DFT results

SrTaNb2O6 [Amm2] | DFT-LDA | lattice parameter along the a axis 2.896 angstrom | cell length b 11.64 angstrom | c lattice constant 7.294 angstrom | density 7.435 g cm⁻³ | mean NN distance 2.029 angstrom